HfRhSn (space group P-62m, #189), relaxed using the r2SCAN functional
functional: LAK
product ρλ of resistivity and mean free path (constant mean free path, along a): 445 ×10⁻¹⁶ Ω m²
product ρλ of resistivity and mean free path (constant mean free path, along c): 10.3 ×10⁻¹⁶ Ω m²
product ρλ of resistivity and mean free path (constant mean free path, from the conductivity's mean over directions): 29.5 ×10⁻¹⁶ Ω m²

reaction Co(tmeda)Cl* → CoCl* + tmeda* on Al/Co-terminated CoAl(110), tmeda: tetramethylethylenediamine
functional: harmonic transition-state theory on RPBE//rev-vdW-DF2
remark: the program warned about an electronic state; only an estimate, as no saddle converged
log10 of the backward rate constant in s⁻¹ (300 °C, per site at unit coverages): 8.9

a-SiO_x with x = 1.75 (simulation cell: Si40O70), reaction Si-O + NH3 → Si-NH2 + H-O of one molecule with one Si-O bond, bond with min. E_TS among those tested
functional: PBE0-D3(BJ) on r2SCAN+rVV10 geometries
remark: barely checked against measurements; the glass is a bond-switching model; probably about 0.2 eV too low, to judge by coupled cluster on molecules
activation barrier (from the molecule's lowest state beside the bond): 1.00 eV

InGaZnO4 (amorphous, low density, 5.24 g/cm³), O atom (bonded to 1 In, 1 Ga and 1 Zn; 3.72 Å from the defect) at interstitial H (charge -1; as H on metal; nearest metals Zn at 1.7 Å, Zn at 1.8 Å, Ga at 3.3 Å, In at 3.5 Å and In at 3.6 Å)
functional: DFT-r2SCAN
remark: such values missed their lab check; a learned potential made the glass; usually not the lowest form at this charge; includes a lasting rearrangement of the glass
quadrupole coupling C_Q of ¹⁷O: 4.36 MHz
field-gradient asymmetry η: 0.74

initially bare Al(100), after adsorbing 3.1 H per nm², 1.27 nm² cell
functional: r2SCAN+rVV10
remark: from a provisional projection
mean ICOHP of the intact back bonds to Al before the modification (surface Al bonded to 1 H of the added atoms): -2.06 eV
mean ICOHP of the intact back bonds to Al after the modification (surface Al bonded to 1 H of the added atoms): -1.91 eV

a-SiO2 with a surface OH coverage of 4.1 per nm², reaction O-[C5H13O2Si]* + HfI4 → O-HfI3* + [C5H13O2Si]I at a full inhibitor layer of trimethoxy(propyl)silane (bound by Si(nPr)(OMe)3 + H* → SiC5H13O2* + CH4O; 2.8 per nm²), less one molecule per cell,, A = 1.45 nm², P = 10 Pa
functional: transition-state theory on optB88-vdW//r2SCAN+rVV10
remark: not checked against measurements; one patch of a glass that a learned potential made; the slab has a lower form; with estimated vibrations
log10 of the rate constant of the reaction from the adsorbed state in s⁻¹ (250 °C): -7.2

thermal ALD of Mo on Mo(321) from Mo((CH3)3CN)2(N(CH3)2)2, then O3, then H2, doses: 10 Pa for 2 s then 100 Pa for 10 s then 100 Pa for 10 s, with 5 s purges
functional: a mean-field microkinetic model on rev-vdW-DF2 (worse than guessing on published processes)
remark: this model missed its lab check; every site acts as a step edge in the model; the model has no sink for the precursor's carbon, so any that stays limits growth; no sign that the precursor is stable; saturation is unsure, as dense layers rebuild the surface; rests on which adsorbates are assumed to crowd each other; the precursor may go on decomposing, so the real window may end far lower; the film may be impure; by-products leave only because the model's crowding weakens their binding
highest temperature of the ALD window (scanned from 50 to 400 °C): 400 °C

amorphous In-Ga-Zn-O (In:Ga:Zn = 1:1:2), Zn atom (neighbours O at 1.95, 2.00 and 2.03 Å; H at 1.69 Å; nearest metal In at 2.85 Å; 1.69 Å from the defect) at interstitial H (charge -1; as H on metal; nearest metals Zn at 1.7 Å, In at 1.9 Å, Ga at 2.9 Å, Zn at 3.4 Å and Zn at 3.5 Å)
functional: DFT-r2SCAN
remark: not checked against measurements; a learned potential made the glass; usually not the lowest form at this charge; without the cell's charged background, about 0.2 eV higher per unit of positive charge; with the core hole its sign may differ
initial-state Zn 1s binding-energy shift (relative to its element's mean in the defect-free film): 0.71 eV
initial-state Zn 1s binding-energy shift (relative to the same atom without the defect): 0.54 eV

amorphous In-Ga-Zn-O (In:Ga:Zn = 3:1:2), In atom (bonded to 6 O; 2.67 Å from the defect) at interstitial H (charge -1; as H on metal; nearest metals Zn at 1.8 Å, In at 1.9 Å, Zn at 2.5 Å, In at 2.7 Å and Ga at 3.3 Å)
functional: DFT-r2SCAN
remark: not checked against measurements; a learned potential made the glass; usually not the lowest form at this charge; includes a lasting rearrangement of the glass; without the cell's charged background, about 0.2 eV higher per unit of positive charge; with the core hole its sign may differ
initial-state In 1s binding-energy shift (relative to its element's mean in the defect-free film): -0.16 eV
initial-state In 1s binding-energy shift (relative to the same atom without the defect): 0.04 eV

Ag (space group Fm-3m, #225), sheared along [100] on (001), cell otherwise free to relax
functional: DFT-r2SCAN
strain energy (at 12.2% shear strain): 26.2 meV/atom
strain energy (at 14% shear strain): 30.6 meV/atom

adsorbed CH3 on the silicon-terminated (210) surface of HfSi (indexed with b < c < a)
functional: r2SCAN+rVV10//rev-vdW-DF2
remark: the same calculation in rev-vdW-DF2 missed its lab check
adsorption energy (negative if bound): -1.85 eV
formation energy (against CH4(g) and H2(g)): 0.50 eV

•Si≡(Ge,O,Si) dangling bond near the interface of the HfO2/SiO2/Si0.5Ge0.5(001) stack with the Si0.5Ge0.5 strained to Si, 0.7 Å into the Si0.5Ge0.5 from interface 1, the upper (001) face of Si0.5Ge0.5 against SiO2, total charge 0, reaction: Si• + H2O → Si-OH + H
functional: HISS
remark: one path at one site in one model; the released atom ends up bonded, not free; the products have a lower arrangement; not checked against measurements
energy of the final state relative to the neutral dangling bond alone and H2O in the gas: -0.17 eV

C (space group Fd-3m, #227), N interstitial, charge -1, atom: C with 1 N at 1.27 Å and 2 C at 1.40 Å, 1.3 Å from the defect
functional: PBEsol ΔSCF on r2SCAN geometries
remark: such values missed their lab check
core-level C 1s binding-energy shift (relative to the perfect crystal): -5.14 eV

XeF2/Si(111):H, with each top-layer Si bonded to a single H, coverage 0.87 per nm², reacted: split into Xe (unbound), F (on Si) and HF (with H from the surface, unbound), 2 Xe-F bonds opened
functional: rev-vdW-DF2//r2SCAN+rVV10
remark: not checked against measurements; other products may be lower
reactive adsorption energy from the gas (negative if exothermic): -5.22 eV

the aqueous reaction CH3C(O)OOH + SiF(GeH3)3 → CH3COOH + SiF(GeH3)2(OGeH3), undissociated molecules at 1 mol/L in pure water, no explicit solvent
functional: r2SCAN-D4/SMD//B3LYP-D4
remark: checked against only a few measurements
Gibbs energy of reaction at 25 °C: -431.9 kJ/mol

the transition state of the gas-phase protolysis MoF6 + (CH3)2NNH2 → Mo(CH3N(CH3)NH)F5 + HF, singlet path
functional: ωB97X-D3(BJ)
H-F distance (forming bond): 1.21 Å
H-F Mayer bond order (forming bond): 0.42

amorphous In-Ga-Zn-O (In:Ga:Zn = 1:3:2), O atom (of a hydroxyl; neighbours Zn at 1.94 Å (which has 4 O), Zn at 1.98 Å (4 O), Zn at 2.16 Å (4 O); H at 0.998 Å; 1.0 Å from the defect) at interstitial H (charge +1; as a hydroxyl; nearest metals Zn at 2.2 Å, Zn at 2.4 Å, Ga at 2.4 Å, Zn at 2.5 Å and Zn at 2.5 Å)
functional: r2SCAN with half a core hole
remark: such values missed their lab check; a learned potential made the glass
shift of the onset of the O K-edge absorption (relative to the same atom without the defect): 1.68 eV
shift of the centroid of the O K-edge absorption (relative to the same atom without the defect): 1.16 eV

amorphous In-Ga-Zn-O (In:Ga:Zn = 4:2:3), O atom (neighbours Ga at 1.89 Å (which has 4 O), Ga at 2.11 Å (5 O), In at 2.16 Å (5 O), Zn at 2.17 Å (4 O); 1.68 Å from the defect) at an O vacancy (charge +2; the missing O was bonded to 1 In, 1 Ga and 1 Zn; nearest metals Zn at 2.0 Å, Ga at 2.5 Å, In at 2.5 Å, Zn at 3.2 Å and Ga at 3.6 Å), broadening of 1 eV, energy axis shifted so the ZnO peak matches experiment
functional: r2SCAN with half a core hole
remark: not checked against measurements; a learned potential made the glass
peak cross-section of the O K-edge absorption (1st of 3 peaks): 1.53 Mb
peak cross-section of the O K-edge absorption (2nd of 3 peaks): 1.17 Mb
peak cross-section of the O K-edge absorption (3rd of 3 peaks): 0.45 Mb

free-standing (01-11) film of 6 cation layers cut from hexagonal (P-3m1) La2O3, indexed on a 3.9 × 3.9 × 6.1 Å cell, 2×1 cell, with 3 × (O replaced by NH) on each face per 55 Å² cell
functional: one-shot HSE06 on r2SCAN+rVV10 orbitals and geometries
remark: not checked against measurements; sensitive to the arrangement of H
change in ionisation energy from the bare film (from the bulk band edge, mean of both faces): -0.06 eV

NiAl (space group Pm-3m, #221), substitutional Zr on the Al sublattice at an anti-phase boundary on (112), fault vector 1/2[11-1]
functional: DFT-r2SCAN
remark: not checked against measurements
segregation energy (on the site nearest the fault plane, negative if bound): -0.432 eV

β-Si3N4 (space group P63/m, #176), O interstitial, M_tot = 0 μ_B at q = 0, M_tot = 1 μ_B at q = -1
functional: DFT-HSE06
remark: a lower electronic state was found; one charge is never the lowest (negative U); such barriers missed their lab check, and real ones can be far lower
classical capture barrier from the configuration-coordinate curves (hole capture at charge -1): 0.01 eV

bare CoSi2(111) slab whose topmost trilayer is Si–Co–Si, N atom (in H7NSi3; bonded to 3 Si, and to Si of the surface) of reacted trisilylamine (split into H7NSi3 (on Co and Si), H (on Co) and H (on Co and Si)), surface coverage 0.91 nm⁻²
functional: PBEsol ΔSCF on r2SCAN+rVV10 geometries
remark: its lab check passed, but had no case like this; other products may be lower
core-level N 1s binding energy (from the Fermi level, calibrated to one measured line): 398.15 eV

gaseous C8H12GeO8 (SMILES CC(=O)[O][Ge]([O]C(C)=O)([O]C(C)=O)[O]C(C)=O), from the crystal with space group P-421c, 2 formula units per primitive cell, hypothetical packing copied from the Si analogue
functional: rev-vdW-DF2
dipole moment: 4.07 D
mean Ge-O bond length: 1.888 Å

intermediate of the gas-phase protolysis Ti(N(CH3)2)3Cp + HCl → Ti(N(CH3)2)2CpCl + HN(CH3)2, singlet, whose only reacting bonds are the old Ti-N and the new H-N, off the path
functional: ωB97X-D3(BJ)
Ti-N distance (bond that the reaction breaks): 2.13 Å
Ti-N Mayer bond order (bond that the reaction breaks): 0.59
H-Cl distance (bond that the reaction breaks): 1.91 Å
H-Cl Mayer bond order (bond that the reaction breaks): 0.39
Ti-Cl distance (bond that the reaction forms): 3.99 Å
Ti-Cl Mayer bond order (bond that the reaction forms): 0.11